First-principles data

formula; case; theory; remark; result
SiC(CH3)(NCH3)2 on Ir(111); -; RPBE//rev-vdW-DF2; the same calculation in rev-vdW-DF2 missed its lab check; formation energy (against CH4(g), NH3(g), SiH4(g) and H2(g)) 6.74 eV
oxygen interstitial in a-In2O3; at a site where it rests at charge 0 as a peroxide ion, with O bonded to In at 2.23 Å, In at 2.31 Å, In at 2.49 Å, and O bonded to In at 2.16 Å, In at 2.43 Å, Fermi level at the conduction band minimum, against ½O2; HSE06; "a learned potential made the glass; not checked against measurements, and a related check on crystals missed; a single hole may be bound too weakly; one site in one model"; formation energy (charge -1) 1.02 eV
a-Ga-Zn-O (Ga:Zn = 1:5) containing an O_i defect; where, in charge state 0, a peroxide bond joins an O with 1.99 and 2.02 Å bonds to Zn and an O with 2.05 and 2.12 Å bonds to Zn, EF at the conduction band bottom, referenced to half the energy of O2; HSE06 (relaxed in HSE06); "a learned potential made the glass; not checked against measurements, and a related check on crystals missed; one site in one model"; "formation energy (charge 0) 0.62 eV; formation energy (charge -1) -0.60 eV; formation energy (charge -2) -1.84 eV"
one added water molecule (whole or as two hydroxyls) in amorphous In-Ga-Zn oxide (In:Ga:Zn = 4:1:1); at a site beside a void where it rests at charge 0 as two hydroxyls, with O bonded to In at 2.29 Å, In at 2.30 Å, In at 2.36 Å, and O bonded to In at 2.16 Å, In at 2.26 Å, In at 2.29 Å, Fermi level at the conduction band minimum, against water vapour; DD-PBE0; "a learned potential made the glass; not checked against measurements, and a related check on crystals missed; without dispersion; one site in one model; includes a lasting rearrangement of the glass"; formation energy (charge 0) -1.18 eV
oxygen vacancy near the a-ZrO2/a-Al2O3 interface; 1.7 Å deep in a-ZrO2 from interface 2, bonded to 1 Al and 2 Zr, for EF at the valence band edge of a-ZrO2 and O2 molecules as the reservoir; r2SCAN; "one site in one model; includes a wider rearrangement of the stack; the carrier is trapped on other atoms nearby; not converged with the cell's size; not checked against measurements"; formation energy (charge +1) 2.80 eV
Mo2N(001) slab (β phase, Mo/N termination) with Mo(HCl)(NH2)Cl2 adsorbed; -; r2SCAN+rVV10//rev-vdW-DF2; "the same calculation in rev-vdW-DF2 missed its lab check; some starts fell apart, so it may be short-lived"; formation energy (against Mo(s), HCl(g), NH3(g) and H2(g)) -4.82 eV
CH3C(C)CC(CH3)CHO on Ru(10-11); -; optB88-vdW//rev-vdW-DF2; the same calculation in rev-vdW-DF2 missed its lab check; formation energy (against CH4(g), H2O(g) and H2(g)) 4.99 eV
a-In-Zn-O (In:Zn = 2:1) containing an O_i defect; at a site where it rests at charge 0 as a peroxide ion, with O bonded to In at 2.22 Å, In at 2.25 Å, and O bonded to In at 2.22 Å, In at 2.31 Å, Zn at 2.40 Å, Fermi level at the conduction band minimum, against ½O2; r2SCAN; "a learned potential made the glass; not checked against measurements, and a related check on crystals missed; a single hole may be bound too weakly; one site in one model"; formation energy (charge -1) 0.33 eV
CH2CH2CH2CH2CH2CH ring adsorbed on Pt(111); -; optB88-vdW//rev-vdW-DF2; the same calculation in rev-vdW-DF2 missed its lab check; formation energy (against CH4(g) and H2(g)) 3.35 eV
CH3C(CH3)(O)NC(CH3)N on Cu(111); -; RPBE//rev-vdW-DF2; the same calculation in rev-vdW-DF2 missed its lab check; formation energy (against CH4(g), NH3(g), H2O(g) and H2(g)) 8.36 eV
CHCCCHC(ads) on TiSi2(021) (C49 structure, Si termination, a < c < b); -; r2SCAN+rVV10//rev-vdW-DF2; "the same calculation in rev-vdW-DF2 missed its lab check; the surface itself rearranges"; formation energy (against CH4(g) and H2(g)) 7.10 eV
SiBr2I adsorbed on Si-terminated ZrSi2(021) (axes c < a < b); -; optB88-vdW//rev-vdW-DF2; the same calculation in rev-vdW-DF2 missed its lab check; formation energy (against HBr(g), SiH4(g), HI(g) and H2(g)) -3.61 eV
peroxide center from intrinsic hole trapping in amorphous Ga2O3 (q = +2); within a few Å of an O atom contributing to the VBM, initially threefold coordinated by Ga (1.78, 1.92, 1.94 Å), electron chemical potential at the CBM, perfect film as reference; HSE06 (relaxed in HSE06); "a learned potential made the glass; not checked against measurements, and a related check on crystals missed; one site in one model"; formation energy (charge +2) 4.51 eV
interstitial F in amorphous In-Ga-Zn oxide (In:Ga:Zn = 1:1:2); at a site where it rests at charge -1 as a fluoride ion, with F bonded to Zn at 2.00 Å, Ga at 2.10 Å, Zn at 2.14 Å, Fermi level at the conduction band minimum, against ½F2; HSE06; "a learned potential made the glass; not checked against measurements; one site in one model; includes a lasting rearrangement of the glass"; formation energy (charge -1) -2.80 eV
Cl_O in amorphous In-Ga-Zn-O (In:Ga:Zn = 1:1:4); O site whose first shell was Zn at 1.94, 1.99, 2.01 and 2.02 Å, electron chemical potential at the CBM, atomic chemical potentials set by ½Cl2 and ½O2; HISS; "a learned potential made the glass; not checked against measurements; one site in one model; may include the glass's own relaxation"; "formation energy (charge +1) 1.14 eV; formation energy (charge -1) 2.49 eV"
Al(Me-amd)(C2H5) adsorbed on Al/Sc-terminated Al3Sc(111); Me-amd: N,N'-dimethylacetamidinate; rev-vdW-DF2; this method missed its lab check; formation energy (against Al(s), CH4(g), NH3(g) and H2(g)) 3.48 eV
Ni(cyclo[CCHCHCHCH])(NO) adsorbed on Ni/Si-terminated NiSi(111); -; rev-vdW-DF2; "this method missed its lab check; some starts fell apart, so it may be short-lived"; formation energy (against Ni(s), CH4(g), NH3(g), H2O(g) and H2(g)) 6.94 eV
Cl occupying the oxygen site in underdense a-InGaZnO4 (ρ = 4.75 g cm⁻³); EF = E_CBM, chemical potentials from ½Cl2 and ½O2, O site with bonds of 1.88 Å to Ga, 2.01 Å to Zn, and 2.26 and 2.45 Å to In before substitution; DD-PBE0; "a learned potential made the glass; not checked against measurements; one site in one model"; "formation energy (charge +1) 2.49 eV; formation energy (charge -1) 1.26 eV"
CH2 adsorbed on the Al-terminated Al3Ti(110) surface; -; optB88-vdW//rev-vdW-DF2; the same calculation in rev-vdW-DF2 missed its lab check; formation energy (against CH4(g) and H2(g)) 0.77 eV
F_O in amorphous In-Ga-Zn-O (In:Ga:Zn = 5:1:6); EF = EC, relative to ½F2 and ½O2, O site bonded in the pristine host to Zn at 1.94, 1.97 and 2.03 Å and In at 2.10 Å; DD-PBE0; "a learned potential made the glass; not checked against measurements; one site in one model"; formation energy (charge +1) -1.22 eV
adsorbed CH3NCH on the Si-terminated (011) facet of IrSi (axes chosen so that b < a < c); -; r2SCAN+rVV10//rev-vdW-DF2; the same calculation in rev-vdW-DF2 missed its lab check; formation energy (against CH4(g), NH3(g) and H2(g)) 1.61 eV
MoO(OH)Br2 adsorbed on the Si-terminated (10-11) surface of hexagonal MoSi2; -; rev-vdW-DF2; this method missed its lab check; formation energy (against Mo(s), HBr(g), H2O(g) and H2(g)) -3.78 eV
interstitial H near the interface of Al2O3 on As-terminated In0.5Ga0.5As(001); 5.0 Å into the amorphous Al2O3 from interface 1, the upper As-terminated (001) face of In0.5Ga0.5As against Al2O3, bonded to 1 O at charge +1, bonded to 2 Al at charge -1, Fermi level at the VBM of In0.5Ga0.5As, against H2 molecules; r2SCAN; "one site in one model; not checked against measurements"; formation energy (charge +1) 0.92 eV
BHN(CH3)2 adsorbed on Mo(111); -; rev-vdW-DF2; this method missed its lab check; formation energy (against BH3(g), NH3(g), CH4(g) and H2(g)) -1.38 eV
Co(CO) on Si-terminated CoSi2(111) with 2.7 Co atoms per nm² preadsorbed; supercell area of 1.12 nm²; rev-vdW-DF2; this method missed its lab check on clean surfaces; "formation energy (against Co(s), CH4(g), H2O(g) and H2(g)) 0.81 eV; change in adsorption energy from the clean surface (positive if weaker) 0.32 eV"
Ti(CH2) adsorbed on Al-terminated γ-TiAl(110); -; RPBE//rev-vdW-DF2; the same calculation in rev-vdW-DF2 missed its lab check; formation energy (against Ti(s), CH4(g) and H2(g)) 1.10 eV
CF3 on Co(0001); -; r2SCAN+rVV10//rev-vdW-DF2; the same calculation in rev-vdW-DF2 missed its lab check; formation energy (against HF(g), CH4(g) and H2(g)) 2.52 eV
SiICH3 bound to the Si-terminated (210) face of TiSi (unit cell with b < c < a); -; r2SCAN+rVV10//rev-vdW-DF2; "the same calculation in rev-vdW-DF2 missed its lab check; some starts fell apart, so it may be short-lived"; formation energy (against CH4(g), SiH4(g), HI(g) and H2(g)) -1.52 eV
CH3C(CH2)CH2 adsorbed on Al-terminated RuAl(100) precovered with 1.9 tmm per nm²; 1.07 nm² cell, tmm: trimethylenemethane; RPBE//rev-vdW-DF2; the same calculation in rev-vdW-DF2 missed its lab check on clean surfaces; "formation energy (against CH4(g) and H2(g)) 3.84 eV; change in adsorption energy from the clean surface (positive if weaker) 0.28 eV"
a-In-Zn-O (In:Zn = 1:5) containing an O_i defect; at a site where it rests at charge 0 as a peroxide ion, with O bonded to Zn at 1.96 Å, Zn at 2.01 Å, Zn at 2.17 Å, and O bonded to Zn at 2.05 Å, In at 2.20 Å, Fermi level at the conduction band minimum, against ½O2; DD-PBE0; "a learned potential made the glass; not checked against measurements, and a related check on crystals missed; a single hole may be bound too weakly; one site in one model; a lower form of another sort isn't counted"; formation energy (charge -1) 0.69 eV
Si on Ga's site near the interface of Si3N4 on the polar faces of GaN; 5.9 Å into the GaN from interface 1, the Ga face, (0001), of GaN against Si3N4, at a site bonded to 4 N, Fermi level at the VBM of GaN, against Si and α-Ga; HSE06; "one site in one model; a hybrid's energy for a metal is a doubtful reference; not checked against measurements"; formation energy (charge +1) -3.35 eV
CH2CH on Al/Co-terminated CoAl(110); -; optB88-vdW//rev-vdW-DF2; the same calculation in rev-vdW-DF2 missed its lab check; formation energy (against CH4(g) and H2(g)) 1.57 eV